Relaxed structures from a DFT study of Ru at the coincidence interface of Mo(110) with Ta-terminated WC-type TaN(0001)

They can include metastable forms and reference structures, such as a clean host or a free molecule. Learned potentials proposed many of the starting structures, and made any amorphous part.

A slab (Mo90N42RuTa56), relaxed in r2SCAN with the first 43 atoms held:
189
Lattice="0 7.7175 0 -13.6428 0 0 0 0 35.09" pbc="T T F"
N -2.921 0.584 13.675
N -5.828 1.098 13.682
N -8.746 1.564 13.696
N -11.68 2.104 13.707
N -0.978 2.755 13.675
N -3.889 3.339 13.678
N -6.8 3.826 13.684
N -9.723 4.302 13.704
N -12.662 4.89 13.697
N -1.952 5.534 13.675
N -4.857 6.083 13.681
N -7.773 6.551 13.688
N -10.701 7.053 13.709
N 0 7.683 13.682
Ta -1.297 1.133 15.141
Ta -12.984 3.204 15.148
Ta -2.275 3.939 15.149
Ta -0.32 6.031 15.143
Ta -11.999 0.39 15.154
Ta -4.219 1.757 15.163
Ta -7.124 2.152 15.162
Ta -10.029 2.562 15.171
Ta -5.192 4.478 15.163
Ta -8.088 4.849 15.164
Ta -11.01 5.319 15.166
Ta -3.247 6.723 15.158
Ta -6.16 7.177 15.162
Ta -9.056 7.554 15.168
Mo -5.319 0.777 17.499
Mo -13.533 0.854 17.535
Mo -8.064 0.914 17.482
Mo -10.793 0.975 17.549
Mo -6.231 3.389 17.485
Mo -0.805 3.413 17.541
Mo -8.98 3.528 17.492
Mo -4.416 5.9 17.528
Mo -7.147 6.01 17.481
Mo -9.89 6.125 17.516
Mo -2.626 0.784 17.587
Mo -3.522 3.332 17.566
Mo -11.696 3.512 17.573
Mo -12.614 6.034 17.56
Mo -1.721 5.962 17.573
Ru -3.59 4.858 4.703
Ta -12 0.516 6.51
Ta -1.283 1.064 6.505
Ta -4.216 1.6 6.478
Ta -7.14 2.168 6.514
Ta -10.057 2.72 6.504
Ta -12.97 3.27 6.506
Ta -2.225 3.799 6.486
Ta -5.237 4.365 6.491
Ta -8.116 4.929 6.508
Ta -11.024 5.48 6.51
Ta -0.275 6.043 6.485
Ta -3.233 6.607 6.483
Ta -6.182 7.153 6.488
Ta -9.081 7.686 6.51
N -2.91 0.543 7.97
N -5.842 1.066 7.962
N -8.761 1.615 7.979
N -11.678 2.167 7.974
N -0.933 2.703 7.981
N -3.89 3.271 7.953
N -6.844 3.813 7.987
N -9.734 4.372 7.975
N -12.647 4.927 7.968
N -1.927 5.483 7.953
N -4.87 6.035 7.96
N -7.789 6.582 7.969
N -10.704 7.127 7.978
N -13.622 7.68 7.967
Ta -12.004 0.506 9.386
Ta -1.286 1.068 9.381
Ta -4.213 1.626 9.373
Ta -7.14 2.165 9.388
Ta -10.06 2.709 9.387
Ta -12.979 3.266 9.384
Ta -2.26 3.828 9.372
Ta -5.191 4.378 9.377
Ta -8.114 4.919 9.387
Ta -11.032 5.466 9.388
Ta -0.312 6.026 9.375
Ta -3.238 6.587 9.372
Ta -6.163 7.13 9.378
Ta -9.086 7.673 9.389
N -2.915 0.534 10.817
N -5.834 1.073 10.822
N -8.758 1.603 10.834
N -11.682 2.154 10.832
N -0.963 2.728 10.82
N -3.887 3.289 10.812
N -6.809 3.822 10.827
N -9.733 4.355 10.834
N -12.658 4.917 10.828
N -1.939 5.491 10.813
N -4.861 6.042 10.816
N -7.783 6.571 10.83
N -10.707 7.111 10.835
N -13.632 7.68 10.822
Ta -12.009 0.488 12.273
Ta -1.293 1.083 12.262
Ta -4.214 1.648 12.263
Ta -7.133 2.165 12.271
Ta -10.059 2.683 12.278
Ta -12.984 3.258 12.27
Ta -2.267 3.85 12.259
Ta -5.187 4.397 12.265
Ta -8.108 4.907 12.274
Ta -11.035 5.441 12.277
Ta -0.318 6.03 12.264
Ta -3.241 6.611 12.261
Ta -6.16 7.142 12.267
Ta -9.083 7.651 12.277
Mo -4.435 2.128 19.746
Mo -9.878 2.175 19.734
Mo -7.157 2.155 19.709
Mo -10.791 4.749 19.747
Mo -8.064 4.738 19.711
Mo -5.344 4.707 19.73
Mo -8.97 7.317 19.721
Mo -6.25 7.288 19.715
Mo -1.695 2.131 19.784
Mo -12.62 2.167 19.781
Mo -13.528 4.728 19.797
Mo -2.607 4.698 19.769
Mo -11.707 7.32 19.761
Mo -3.523 7.269 19.759
Mo -0.789 7.288 19.798
Mo -13.521 0.866 21.991
Mo -10.79 0.875 21.975
Mo -8.068 0.871 21.955
Mo -5.346 0.858 21.962
Mo -2.619 0.861 21.989
Mo -11.697 3.443 21.983
Mo -8.975 3.447 21.959
Mo -6.255 3.435 21.956
Mo -3.528 3.429 21.981
Mo -0.794 3.438 21.993
Mo -12.607 6.012 21.989
Mo -9.882 6.021 21.966
Mo -7.162 6.012 21.953
Mo -4.437 6 21.971
Mo -1.708 6.01 21.993
Mo -12.612 2.154 24.213
Mo -9.882 2.154 24.203
Mo -7.158 2.155 24.198
Mo -4.434 2.156 24.204
Mo -1.702 2.154 24.215
Mo -13.523 4.726 24.214
Mo -10.792 4.726 24.209
Mo -8.065 4.728 24.198
Mo -5.343 4.728 24.201
Mo -2.613 4.726 24.213
Mo -11.702 7.299 24.212
Mo -8.973 7.3 24.199
Mo -6.251 7.301 24.199
Mo -3.524 7.3 24.209
Mo -0.79 7.299 24.215
Mo -10.791 0.867 26.447
Mo -8.066 0.868 26.441
Mo -5.342 0.867 26.443
Mo -2.615 0.868 26.449
Mo -11.701 3.44 26.45
Mo -8.974 3.441 26.443
Mo -6.251 3.44 26.441
Mo -3.525 3.44 26.447
Mo -9.882 6.013 26.445
Mo -7.158 6.013 26.44
Mo -4.434 6.012 26.445
Mo -13.523 0.867 26.453
Mo -0.792 3.44 26.452
Mo -12.612 6.012 26.452
Mo -1.704 6.013 26.451
Mo -12.614 2.152 28.574
Mo -9.882 2.15 28.573
Mo -7.157 2.154 28.57
Mo -4.431 2.16 28.573
Mo -1.702 2.158 28.575
Mo -13.524 4.726 28.575
Mo -10.792 4.723 28.573
Mo -8.066 4.725 28.57
Mo -5.34 4.731 28.572
Mo -2.611 4.732 28.574
Mo -11.703 7.296 28.573
Mo -8.974 7.296 28.572
Mo -6.249 7.302 28.57
Mo -3.521 7.305 28.574
Mo -0.792 7.301 28.575

A slab (Mo89N42RuTa56), relaxed in r2SCAN with the first 43 atoms held:
188
Lattice="0 7.7175 0 -13.6428 0 0 0 0 35.09" pbc="T T F"
N -2.921 0.584 13.675
N -5.828 1.098 13.682
N -8.746 1.564 13.696
N -11.68 2.104 13.707
N -0.978 2.755 13.675
N -3.889 3.339 13.678
N -6.8 3.826 13.684
N -9.723 4.302 13.704
N -12.662 4.89 13.697
N -1.952 5.534 13.675
N -4.857 6.083 13.681
N -7.773 6.551 13.688
N -10.701 7.053 13.709
N 0 7.683 13.682
Ta -1.297 1.133 15.141
Ta -12.984 3.204 15.148
Ta -2.275 3.939 15.149
Ta -0.32 6.031 15.143
Ta -11.999 0.39 15.154
Ta -4.219 1.757 15.163
Ta -7.124 2.152 15.162
Ta -10.029 2.562 15.171
Ta -5.192 4.478 15.163
Ta -8.088 4.849 15.164
Ta -11.01 5.319 15.166
Ta -3.247 6.723 15.158
Ta -6.16 7.177 15.162
Ta -9.056 7.554 15.168
Mo -5.319 0.777 17.499
Mo -13.533 0.854 17.535
Mo -8.064 0.914 17.482
Mo -10.793 0.975 17.549
Mo -6.231 3.389 17.485
Mo -0.805 3.413 17.541
Mo -8.98 3.528 17.492
Mo -4.416 5.9 17.528
Mo -7.147 6.01 17.481
Mo -9.89 6.125 17.516
Mo -2.626 0.784 17.587
Mo -3.522 3.332 17.566
Mo -11.696 3.512 17.573
Mo -12.614 6.034 17.56
Mo -1.721 5.962 17.573
Ta -12.003 0.514 6.506
Ta -1.284 1.071 6.501
Ta -4.21 1.624 6.5
Ta -7.134 2.171 6.505
Ta -10.056 2.718 6.508
Ta -12.978 3.272 6.504
Ta -2.259 3.829 6.5
Ta -5.185 4.379 6.502
Ta -8.108 4.925 6.506
Ta -11.029 5.474 6.507
Ta -0.309 6.03 6.503
Ta -3.235 6.586 6.5
Ta -6.16 7.134 6.503
Ta -9.082 7.68 6.507
N -2.911 0.524 7.968
N -5.835 1.071 7.971
N -8.758 1.614 7.976
N -11.68 2.165 7.975
N -0.961 2.725 7.97
N -3.886 3.28 7.968
N -6.809 3.824 7.972
N -9.732 4.369 7.977
N -12.655 4.924 7.974
N -1.936 5.484 7.968
N -4.86 6.035 7.969
N -7.784 6.577 7.974
N -10.706 7.125 7.976
N -13.629 7.683 7.971
Ta -12.007 0.506 9.383
Ta -1.288 1.07 9.376
Ta -4.213 1.625 9.376
Ta -7.136 2.166 9.381
Ta -10.059 2.708 9.386
Ta -12.982 3.266 9.381
Ta -2.263 3.829 9.376
Ta -5.187 4.379 9.378
Ta -8.11 4.918 9.383
Ta -11.033 5.465 9.385
Ta -0.314 6.027 9.378
Ta -3.238 6.587 9.376
Ta -6.162 7.132 9.379
Ta -9.085 7.671 9.385
N -2.913 0.534 10.819
N -5.835 1.074 10.823
N -8.758 1.602 10.832
N -11.682 2.153 10.831
N -0.964 2.729 10.821
N -3.887 3.29 10.819
N -6.809 3.822 10.825
N -9.733 4.354 10.833
N -12.657 4.916 10.827
N -1.939 5.491 10.819
N -4.861 6.042 10.821
N -7.783 6.57 10.829
N -10.707 7.111 10.833
N -13.632 7.681 10.823
Ta -12.009 0.488 12.272
Ta -1.292 1.083 12.262
Ta -4.215 1.648 12.265
Ta -7.134 2.166 12.27
Ta -10.059 2.683 12.277
Ta -12.984 3.258 12.269
Ta -2.267 3.85 12.262
Ta -5.187 4.398 12.267
Ta -8.109 4.907 12.272
Ta -11.034 5.441 12.276
Ta -0.317 6.03 12.265
Ta -3.241 6.611 12.263
Ta -6.16 7.142 12.268
Ta -9.084 7.651 12.275
Mo -4.433 2.131 19.748
Mo -9.876 2.178 19.735
Mo -7.155 2.157 19.709
Mo -8.062 4.741 19.712
Mo -5.342 4.709 19.729
Mo -10.79 4.751 19.747
Mo -8.969 7.319 19.721
Mo -6.248 7.291 19.716
Mo -1.693 2.135 19.783
Mo -12.619 2.169 19.782
Mo -13.526 4.731 19.797
Mo -2.607 4.701 19.77
Mo -11.705 7.322 19.762
Mo -3.522 7.272 19.759
Mo -0.788 7.29 19.799
Mo -13.517 0.871 21.992
Mo -10.787 0.879 21.976
Mo -8.066 0.876 21.956
Mo -5.344 0.861 21.96
Mo -2.617 0.865 21.99
Mo -11.693 3.449 21.984
Mo -6.252 3.44 21.956
Mo -3.525 3.433 21.979
Mo -0.791 3.442 21.992
Mo -8.972 3.45 21.96
Mo -12.604 6.016 21.99
Mo -9.879 6.026 21.968
Mo -7.16 6.015 21.953
Mo -4.434 6.005 21.972
Mo -1.705 6.015 21.991
Mo -12.607 2.16 24.214
Mo -9.876 2.161 24.206
Mo -7.152 2.158 24.201
Mo -4.43 2.162 24.202
Mo -1.694 2.164 24.209
Mo -13.521 4.736 24.217
Mo -10.79 4.732 24.211
Mo -8.062 4.734 24.198
Mo -5.342 4.731 24.194
Mo -2.608 4.733 24.211
Mo -11.697 7.306 24.213
Mo -8.97 7.305 24.2
Mo -6.248 7.308 24.199
Mo -3.52 7.307 24.216
Mo -0.785 7.305 24.215
Mo -8.06 0.876 26.444
Mo -5.329 0.872 26.449
Mo -2.597 0.895 26.431
Mo -6.243 3.447 26.444
Mo -8.968 3.452 26.445
Mo -9.877 6.02 26.448
Mo -7.152 6.028 26.443
Mo -4.442 6.003 26.427
Mo -13.521 0.867 26.455
Mo -10.786 0.875 26.451
Mo -11.697 3.444 26.452
Mo -3.521 3.448 26.451
Mo -0.789 3.448 26.457
Mo -12.609 6.02 26.456
Mo -1.708 6.022 26.457
Ru -3.516 7.31 28.471
Mo -12.616 2.145 28.57
Mo -9.873 2.156 28.575
Mo -7.137 2.16 28.571
Mo -4.439 2.187 28.579
Mo -1.71 2.154 28.558
Mo -13.536 4.739 28.576
Mo -10.79 4.733 28.575
Mo -8.053 4.748 28.567
Mo -2.592 4.721 28.582
Mo -5.321 4.751 28.555
Mo -11.701 7.3 28.582
Mo -8.964 7.309 28.58
Mo -6.253 7.326 28.576
Mo -0.776 7.293 28.582

A slab (Mo89N42RuTa56), relaxed in r2SCAN with the first 43 atoms held:
188
Lattice="0 7.7175 0 -13.6428 0 0 0 0 35.09" pbc="T T F"
N -2.921 0.584 13.675
N -5.828 1.098 13.682
N -8.746 1.564 13.696
N -11.68 2.104 13.707
N -0.978 2.755 13.675
N -3.889 3.339 13.678
N -6.8 3.826 13.684
N -9.723 4.302 13.704
N -12.662 4.89 13.697
N -1.952 5.534 13.675
N -4.857 6.083 13.681
N -7.773 6.551 13.688
N -10.701 7.053 13.709
N 0 7.683 13.682
Ta -1.297 1.133 15.141
Ta -12.984 3.204 15.148
Ta -2.275 3.939 15.149
Ta -0.32 6.031 15.143
Ta -11.999 0.39 15.154
Ta -4.219 1.757 15.163
Ta -7.124 2.152 15.162
Ta -10.029 2.562 15.171
Ta -5.192 4.478 15.163
Ta -8.088 4.849 15.164
Ta -11.01 5.319 15.166
Ta -3.247 6.723 15.158
Ta -6.16 7.177 15.162
Ta -9.056 7.554 15.168
Mo -5.319 0.777 17.499
Mo -13.533 0.854 17.535
Mo -8.064 0.914 17.482
Mo -10.793 0.975 17.549
Mo -6.231 3.389 17.485
Mo -0.805 3.413 17.541
Mo -8.98 3.528 17.492
Mo -4.416 5.9 17.528
Mo -7.147 6.01 17.481
Mo -9.89 6.125 17.516
Mo -2.626 0.784 17.587
Mo -3.522 3.332 17.566
Mo -11.696 3.512 17.573
Mo -12.614 6.034 17.56
Mo -1.721 5.962 17.573
Ru -2.903 0.556 4.665
Ta -11.985 0.513 6.504
Ta -1.282 1.06 6.478
Ta -4.217 1.615 6.481
Ta -7.152 2.176 6.507
Ta -10.054 2.727 6.506
Ta -12.968 3.292 6.507
Ta -2.26 3.786 6.492
Ta -5.206 4.385 6.508
Ta -8.102 4.938 6.505
Ta -11.033 5.482 6.503
Ta -0.327 6.031 6.494
Ta -3.23 6.574 6.47
Ta -6.151 7.139 6.499
Ta -9.074 7.684 6.504
N -2.911 0.515 7.959
N -5.855 1.066 7.979
N -8.759 1.619 7.976
N -11.676 2.169 7.97
N -0.956 2.734 7.975
N -3.887 3.288 7.973
N -6.813 3.827 7.973
N -9.733 4.375 7.972
N -12.656 4.926 7.962
N -1.925 5.461 7.959
N -4.879 6.025 7.975
N -7.78 6.583 7.965
N -10.704 7.131 7.974
N -13.612 7.671 7.975
Ta -12.007 0.507 9.383
Ta -1.285 1.067 9.377
Ta -4.214 1.624 9.379
Ta -7.137 2.167 9.385
Ta -10.059 2.711 9.386
Ta -12.982 3.266 9.381
Ta -2.263 3.827 9.374
Ta -5.187 4.378 9.382
Ta -8.112 4.921 9.383
Ta -11.033 5.468 9.383
Ta -0.313 6.025 9.376
Ta -3.238 6.583 9.374
Ta -6.162 7.132 9.381
Ta -9.084 7.674 9.384
N -2.913 0.531 10.815
N -5.836 1.074 10.826
N -8.759 1.603 10.832
N -11.682 2.154 10.832
N -0.963 2.728 10.821
N -3.887 3.288 10.823
N -6.811 3.823 10.828
N -9.733 4.356 10.832
N -12.658 4.918 10.826
N -1.939 5.489 10.819
N -4.861 6.042 10.823
N -7.783 6.571 10.829
N -10.707 7.111 10.832
N -13.631 7.68 10.823
Ta -12.009 0.488 12.272
Ta -1.292 1.083 12.259
Ta -4.214 1.648 12.264
Ta -7.134 2.166 12.271
Ta -10.06 2.684 12.277
Ta -12.984 3.258 12.268
Ta -2.267 3.849 12.262
Ta -5.187 4.398 12.267
Ta -8.109 4.907 12.272
Ta -11.035 5.441 12.275
Ta -0.317 6.03 12.264
Ta -3.241 6.61 12.261
Ta -6.16 7.142 12.268
Ta -9.084 7.651 12.275
Mo -4.432 2.128 19.746
Mo -9.875 2.176 19.733
Mo -7.153 2.157 19.71
Mo -8.063 4.74 19.709
Mo -5.341 4.707 19.731
Mo -10.792 4.751 19.745
Mo -8.967 7.318 19.721
Mo -6.248 7.289 19.716
Mo -1.696 2.133 19.786
Mo -12.62 2.167 19.778
Mo -13.529 4.727 19.799
Mo -2.609 4.699 19.769
Mo -11.709 7.32 19.762
Mo -3.522 7.269 19.759
Mo -0.789 7.289 19.798
Mo -13.524 0.87 21.994
Mo -10.789 0.876 21.972
Mo -8.067 0.871 21.954
Mo -5.342 0.856 21.96
Mo -2.619 0.861 21.993
Mo -11.695 3.443 21.978
Mo -8.975 3.448 21.954
Mo -6.254 3.435 21.95
Mo -3.526 3.43 21.987
Mo -0.792 3.442 21.987
Mo -12.606 6.014 21.989
Mo -9.88 6.022 21.965
Mo -7.156 6.009 21.955
Mo -4.433 6.003 21.974
Mo -1.71 6.013 21.991
Mo -1.707 2.143 24.224
Mo -12.611 2.155 24.212
Mo -9.881 2.155 24.195
Mo -7.152 2.159 24.189
Mo -4.435 2.159 24.203
Mo -13.526 4.725 24.206
Mo -10.79 4.729 24.2
Mo -8.062 4.729 24.196
Mo -5.334 4.74 24.209
Mo -2.608 4.727 24.212
Mo -11.701 7.3 24.205
Mo -8.971 7.301 24.192
Mo -6.251 7.304 24.197
Mo -3.522 7.301 24.217
Mo -0.787 7.299 24.214
Mo -10.787 0.864 26.446
Mo -8.064 0.878 26.418
Mo -5.32 0.852 26.442
Mo -11.696 3.444 26.44
Mo -8.974 3.44 26.432
Mo -6.245 3.446 26.431
Mo -3.523 3.442 26.442
Mo -0.793 3.438 26.444
Mo -12.609 6.007 26.43
Mo -9.881 6.019 26.444
Mo -7.155 6.017 26.441
Mo -4.427 6.016 26.449
Mo -13.523 0.867 26.454
Mo -2.617 0.87 26.455
Mo -1.723 6.032 26.452
Mo -4.452 2.189 28.531
Mo -1.701 2.222 28.532
Mo -5.338 4.671 28.528
Mo -2.588 4.705 28.536
Mo -6.32 7.308 28.539
Mo -0.712 7.296 28.544
Mo -9.872 2.119 28.563
Mo -7.153 2.142 28.554
Mo -12.598 2.188 28.559
Mo -13.524 4.741 28.561
Mo -8.075 4.694 28.556
Mo -10.795 4.758 28.563
Mo -11.736 7.306 28.572
Mo -8.933 7.289 28.57
